Computed values

r²SCAN run on Au2SiS3 in No. 2 finished: formation energy per atom = -0.41 eV per atom
r²SCAN run on Na3Sr2SbO6 in No. 70 finished: formation energy per atom = -2.22 eV per atom
r²SCAN run on Ba2LuH3O2 in No. 66 finished: formation energy per atom = -1.90 eV per atom
r²SCANh run on CuAu-I ordered In0.5Ga0.5As in No. 115 finished: formation energy per atom = -0.43 eV per atom